{"formula": "Cd₃SSe₂", "sg": "P-3m1", "case": "neutral S vacancy defect, 24-atom cell", "xc": "DFT (PBEsol)", "D(E) averaged from about 0.4 eV below to about 0.4 eV above EF [states/eV per atom]": 0.144}
{"formula": "Zr₂N", "sg": "P4₂/mnm", "case": "Nb incorporated on the Zr sublattice, 12.5% Nb", "xc": "AM05", "D(E) averaged from about 0.4 eV below to about 0.4 eV above EF [states/eV per atom]": 0.466}
{"formula": "Li", "sg": "Cmcm", "xc": "optB86b-vdW", "D(E) averaged from about 0.4 eV below to about 0.4 eV above EF [states/eV per atom]": 0.470}
{"formula": "LaY", "sg": "R3m", "case": "neutral C interstitial, 24-atom cell", "xc": "DFT (PBE)", "D(E) averaged from about 0.4 eV below to about 0.4 eV above EF [states/eV per atom]": 1.534}
{"formula": "Ag", "sg": "Fm-3m", "case": "substitutional Fe, 12.5% Fe", "xc": "DFT (PBEsol)", "remark": "doubtful", "D(E) averaged from about 0.4 eV below to about 0.4 eV above EF [states/eV per atom]": 0.751, "spin polarization ratio near the Fermi energy [%]": -60.82}
{"formula": "Hf5Se6Te4", "sg": "P3m1", "xc": "DFT-LDA", "D(E) averaged from about 0.4 eV below to about 0.4 eV above EF [states/eV per atom]": 0.204}
{"formula": "W2Ge3", "sg": "I4/mmm", "case": "neutral Ge vacancy (14-fold site), 25-atom cell", "xc": "DFT (PBEsol)", "D(E) averaged from about 0.4 eV below to about 0.4 eV above EF [states/eV per atom]": 0.580}
{"formula": "Ru₄AsP", "sg": "P4mm", "case": "Zn incorporated on the As sublattice, 1 in 4", "xc": "r2SCAN meta-GGA", "D(E) averaged from about 0.4 eV below to about 0.4 eV above EF [states/eV per atom]": 0.916}
{"formula": "Pt₃SSe₅", "sg": "P3m1", "xc": "DFT (PBE)", "D(E) averaged from about 0.4 eV below to about 0.4 eV above EF [states/eV per atom]": 0.232}
{"formula": "Hf7TiC4N4", "sg": "Pmm2", "xc": "DFT (PBE)", "D(E) averaged from about 0.4 eV below to about 0.4 eV above EF [states/eV per atom]": 0.193}
{"formula": "Mn₆Ni₁₆Ge₇", "sg": "Fm-3m", "case": "Si incorporated on the Ge sublattice (site 1 of 2), 1 in 7", "xc": "DFT (PBEsol)", "D(E) averaged from about 0.4 eV below to about 0.4 eV above EF [states/eV per atom]": 0.640, "M_tot per cell [μB]": 22.79, "largest atomic spin magnetic moment [μB]": 3.517}
{"formula": "W₂SeTe₃", "sg": "Pm", "xc": "rev-vdW-DF2", "D(E) averaged from about 0.4 eV below to about 0.4 eV above EF [states/eV per atom]": 0.276}
{"formula": "KLaRuO₄", "sg": "I4mm", "case": "N incorporated on the O sublattice (next to 1 Ru), under +3% of biaxial strain in the (001) plane, 5% N", "xc": "DFT (PBE)", "D(E) averaged from about 0.4 eV below to about 0.4 eV above EF [states/eV per atom]": 0.663}
{"formula": "Re2N", "sg": "P63/mmc", "case": "C substituting for N, 1 in 8", "xc": "DFT (PBEsol)", "D(E) averaged from about 0.4 eV below to about 0.4 eV above EF [states/eV per atom]": 0.364}
{"formula": "TaNbS₈", "sg": "P422", "xc": "MS2", "remark": "doubtful", "D(E) averaged from about 0.4 eV below to about 0.4 eV above EF [states/eV per atom]": 0.223}
{"formula": "TiSi2TaC4", "sg": "P3m1", "case": "Al substituting for Si (site 1 of 2), 25% Al", "xc": "DFT (PBEsol)", "D(E) averaged from about 0.4 eV below to about 0.4 eV above EF [states/eV per atom]": 0.289}
{"formula": "BaMg₄Y", "sg": "P-6m2", "xc": "r2SCAN meta-GGA", "D(E) averaged from about 0.4 eV below to about 0.4 eV above EF [states/eV per atom]": 0.826}
{"formula": "MoN", "sg": "P6₃/mmc", "case": "W incorporated on the Mo sublattice (site 1 of 2), under -0.8% of biaxial strain in the (0001) plane, 1 in 16", "xc": "DFT-LDA", "D(E) averaged from about 0.4 eV below to about 0.4 eV above EF [states/eV per atom]": 0.404}
{"formula": "Ni8SnGeSi6", "sg": "Amm2", "xc": "rSCAN", "D(E) averaged from about 0.4 eV below to about 0.4 eV above EF [states/eV per atom]": 0.297}
{"formula": "Na₂Al₂SiGe", "sg": "P4mm", "xc": "DFT (PBEsol)", "D(E) averaged from about 0.4 eV below to about 0.4 eV above EF [states/eV per atom]": 0.165}
{"formula": "orthorhombic PtSi", "sg": "Pnma", "case": "neutral Pt vacancy defect, under -2% of biaxial strain in the (001) plane, 32-atom cell", "xc": "DFT (PBEsol)", "D(E) averaged from about 0.4 eV below to about 0.4 eV above EF [states/eV per atom]": 0.248}
{"formula": "V₅B₂Si T2 phase", "xc": "DFT-LDA", "D(E) averaged from about 0.4 eV below to about 0.4 eV above EF [states/eV per atom]": 0.461}
{"formula": "AgCuIn₄", "sg": "I422", "case": "Li incorporated on the Ag sublattice, 1 in 4", "xc": "rSCAN", "D(E) averaged from about 0.4 eV below to about 0.4 eV above EF [states/eV per atom]": 0.351}
{"formula": "khatyrkite (Al₂Cu)", "case": "Pd incorporated on the Cu sublattice, 1 in 8", "xc": "rVV10", "D(E) averaged from about 0.4 eV below to about 0.4 eV above EF [states/eV per atom]": 0.356}
{"formula": "Ir₃In", "sg": "Pm-3m", "case": "Cd incorporated on the In sublattice, 1 in 8", "xc": "BLYP", "D(E) averaged from about 0.4 eV below to about 0.4 eV above EF [states/eV per atom]": 1.000}
{"formula": "Ti3Co3Ge2Si", "sg": "P3", "xc": "DFT-LDA", "D(E) averaged from about 0.4 eV below to about 0.4 eV above EF [states/eV per atom]": 0.763}
{"formula": "MgCd", "sg": "P3m1", "case": "under +1.5% of biaxial strain in the (0001) plane", "xc": "r2SCAN meta-GGA", "D(E) averaged from about 0.4 eV below to about 0.4 eV above EF [states/eV per atom]": 0.341}
{"formula": "ZrTiN₂", "sg": "Cmmm", "case": "neutral N vacancy defect (site 2 of 4), 32-atom cell", "xc": "DFT-LDA", "D(E) averaged from about 0.4 eV below to about 0.4 eV above EF [states/eV per atom]": 0.405}
{"formula": "InAlPSb", "sg": "P3m1", "case": "Mg incorporated on the In sublattice, 25% Mg", "xc": "r2SCAN meta-GGA", "D(E) averaged from about 0.4 eV below to about 0.4 eV above EF [states/eV per atom]": 0.134}
{"formula": "NbCrP", "sg": "Pnma", "xc": "r2SCAN meta-GGA", "D(E) averaged from about 0.4 eV below to about 0.4 eV above EF [states/eV per atom]": 0.476, "spin polarization ratio near the Fermi energy [%]": 9.78, "largest atomic spin magnetic moment [μB]": 1.760}
{"formula": "TaSi₂", "sg": "P3₂12", "case": "Al incorporated on the Si sublattice, 1 in 18", "xc": "DFT (PBEsol)", "D(E) averaged from about 0.4 eV below to about 0.4 eV above EF [states/eV per atom]": 0.298}
{"formula": "δ-HfN", "case": "neutral N interstitial, 32-atom cell", "xc": "PW91", "D(E) averaged from about 0.4 eV below to about 0.4 eV above EF [states/eV per atom]": 0.290}